GaInTe2 (Pm), freestanding sheet, 2-layer slab; PBE+D3(BJ); cleavage energy Ecl 0.32 J/m²
CdI2-type stannic selenide, freestanding sheet, 5-layer slab; PBE+D3(BJ); cleavage energy Ecl 0.37 J/m²
BN (boron nitride) (Fmm2), freestanding sheet, 4-layer slab; LDA; cleavage energy Ecl 0.15 J/m²
MoTe4Br (P-1), sheet, 1 layer; LDA; cleavage energy Ecl 0.27 J/m²
beta-gallium monoselenide, freestanding sheet, 4-layer slab; PBE+D3(BJ); cleavage energy Ecl 0.30 J/m²
Ga2SSe (R3m), freestanding sheet, 3-layer slab; PBE+D3(BJ); cleavage energy Ecl 0.31 J/m²
NbSnS4 (P2/m), sheet, 1 layer; r2SCAN+D3(BJ)-ATM; cleavage energy Ecl 0.28 J/m²
Bi2Sb2Se3Te3 (Cm), freestanding sheet, thickness 1 layer; PBE+D3(BJ); cleavage energy Ecl 0.43 J/m²
S8SnTi2Zr (P2), freestanding sheet, thickness 1 layer; rev-vdW-DF2; cleavage energy Ecl 0.33 J/m²
InSbTe3 (R3m), freestanding sheet, thickness 1 layer; PBE+D3(BJ); cleavage energy Ecl 0.46 J/m²
CuO2Sn (P4mm), freestanding sheet, thickness 1 layer; PBE+D3(BJ) (remark: doubtful); cleavage energy Ecl 0.38 J/m²
HfS8Sn3 (C2/m), freestanding sheet, 2-layer slab; PBE+D3(BJ); cleavage energy Ecl 0.34 J/m²
PbO (plumbous oxide) (Pmn2_1), freestanding sheet, 3-layer slab; PBE+D3(BJ); cleavage energy Ecl 0.42 J/m²
Ga2TeSe (R3m), sheet, 3 layers; PBE+D3(BJ); cleavage energy Ecl 0.34 J/m²
HfS4Sn (C2/m), freestanding sheet, 3-layer slab; PBE+D3(BJ); cleavage energy Ecl 0.36 J/m²
HfS4Ti (P2/m), freestanding sheet, 2-layer slab; PBE+D3(BJ); cleavage energy Ecl 0.47 J/m²
BiSbSe3 (R3m), freestanding sheet, thickness 1 layer; PET-OMat-S+D3(BJ) (machine-learned potential); cleavage energy Ecl 0.37 J/m²
Janus SSeSn (P3m1), freestanding sheet, 2-layer slab; LDA; cleavage energy Ecl 0.19 J/m²
Pt2SSe3 (P2/m), freestanding sheet, thickness 1 layer; PBE+D3(BJ); cleavage energy Ecl 0.65 J/m²
3R-WS2 (R3m), sheet, 2 layers; rev-vdW-DF2; cleavage energy Ecl 0.38 J/m²
InSe (indium(II) selenide) (R3m), freestanding sheet, 3-layer slab; PET-OMat-S+D3(BJ) (machine-learned potential); cleavage energy Ecl 0.34 J/m²
AlSb (aluminium antimonide) (R-3m), freestanding sheet, 2-layer slab; optB88-vdW; cleavage energy Ecl 0.41 J/m²
ScCl3 (scandium trichloride) (R-3), freestanding sheet, thickness 1 layer; PBE+D3(BJ); cleavage energy Ecl 0.18 J/m²
SnGeSSe3 (Pm), sheet, 1 layer; r2SCAN+D3(BJ); cleavage energy Ecl 0.31 J/m²